Calculated properties

cubic GaP, substitutional Mn impurity at the Ga site, charge 0, spin 2, about C3v symmetry, nucleus: P with 4 Ga at 2.36 Å, 5.98 Å from the atom with the most spin, mean of 3 alike; DD-PBE0 on HSE06 geometries; net unpaired spin inside the atomic Voronoi polyhedron: -0.020 electrons
4H-SiC, Ga–Ga complex (Ga_{Si}–Ga_{Si}), 4H polytype, charge -1, spin 1/2, on the hexagonal site of Si and the hexagonal site of Si, about Cs symmetry, nucleus: Si with 4 C at 1.85 to 1.90 Å, 3.56 Å from the atom with the most spin, mean of 2 alike; r2SCAN on HSE06 geometries; net unpaired spin inside the atomic Voronoi polyhedron: -0.001 electrons
2H-AlN, Hf–Li complex (Hf_{Al}–Li_{Al}), charge 0, spin 1/2, about C1 symmetry, nucleus: N with 4 Al at 1.88 to 1.90 Å, 2.91 Å from the atom with the most spin; r2SCAN on HSE06 geometries; net unpaired spin inside the atomic Voronoi polyhedron: 0.042 electrons
wurtzite GaN (space group P63mc), Fe on Ga's site next to Si on Ga's site, charge +1, spin 5/2, about C1 symmetry, nucleus: Ga with 4 N at 1.94 to 1.96 Å, 3.2 Å from the atom with the most spin; r2SCAN on HSE06 geometries; net unpaired spin inside the atomic Voronoi polyhedron: 0.011 electrons
monoclinic HfO2 (space group P21/c), Al on Hf's site next to Nb on Hf's site, charge +1, spin 1/2, about C1 symmetry, nucleus: Nb with 7 O at 1.94 to 2.27 Å, part of the defect, 4.04 Å from the atom with the most spin; r2SCAN on HSE06 geometries (remark: a lower, rearranged state exists); net unpaired spin inside the atomic Voronoi polyhedron: -0.001 electrons
sapphire (Al2O3), Ca–Si complex (Ca_{Al}–Si_{Al}), charge -1, spin 1/2, about C1 symmetry, nucleus: Si with 3 O at 1.67 to 1.75 Å, part of the defect and with the most spin; PBEsol on HSE06 geometries (remark: this charge is never the stable one); net unpaired spin inside the atomic Voronoi polyhedron: 0.459 electrons
HfSiO4 (space group I41/amd), B on Si's site next to F on O's site, charge -1, spin 1/2, about Cs symmetry, nucleus: B with 3 O at 1.44 to 1.46 Å, part of the defect and with the most spin; r2SCAN on HSE06 geometries (remark: this charge is never the stable one); net unpaired spin inside the atomic Voronoi polyhedron: 0.401 electrons
cubic Y2O3 (space group Ia-3), Sb on Y's site, charge +1, spin 1/2, on the Y site with 6 O at a mean 2.28 Å, about C3 symmetry, nucleus: Y with 6 O at 2.24 to 2.36 Å, 3.52 Å from the atom with the most spin, mean of 3 alike; DD-PBE0 on HSE06 geometries (remark: this charge is never the stable one); net unpaired spin inside the atomic Voronoi polyhedron: 0.005 electrons
ZB InP, C–C complex (C_{P}–C_{P}), charge +1, spin 1/2, about Cs symmetry, nucleus: In with 3 P at 2.55 to 2.60 Å, with the most spin, mean of 2 alike; r2SCAN on HSE06 geometries (remark: this charge is never the stable one); net unpaired spin inside the atomic Voronoi polyhedron: 0.169 electrons
m-ZrO2, F–Y complex (F_{O}–Y_{Zr}), charge -1, spin 1/2, on the O site with 3 Zr at a mean 2.09 Å, about C1 symmetry, nucleus: Zr with 7 O at 2.05 to 2.30 Å, 3.31 Å from the atom with the most spin; HSE06; net unpaired spin inside the atomic Voronoi polyhedron: 0.061 electrons; local s-channel spin population (PAW-sphere projection): 0.003 electrons; integrated d spin density inside the atomic PAW sphere: 0.042 electrons
tetragonal rutile SnO2, substitutional Ca impurity at the Sn site, charge +1, spin 3/2, about Cs symmetry, nucleus: Sn with 6 O at 2.00 to 2.11 Å, 2.09 Å from the atom with the most spin; DD-PBE0 on HSE06 geometries (remark: the ground state is unsure); net unpaired spin inside the atomic Voronoi polyhedron: -0.014 electrons
α-quartz SiO2 (space group P3221), Hf on Si's site next to Sn on Si's site, charge -1, spin 1/2, about C1 symmetry, nucleus: Hf with 4 O at 1.87 to 1.94 Å, part of the defect, 3.49 Å from the atom with the most spin; r2SCAN on HSE06 geometries (remark: a lower, rearranged state exists); net unpaired spin inside the atomic Voronoi polyhedron: 0.002 electrons